First-principles data

r2SCAN + T-matrix and Boltzmann transport run on 3C-SiC (F-43m), H on C's site, neutral, 1 unpaired electron, H relaxed off the site, 1e20 defects/cm³ (remark: this method missed its lab check; leaves out scattering by the defect's spin or reorientation; may not be converged in the phonon mesh) finished: phonon thermal conductivity at room temperature with the defect's mass mismatch but unchanged force constants = 480 W m⁻¹ K⁻¹, κ_L (300 K, defect IFC perturbation only) = 182 W m⁻¹ K⁻¹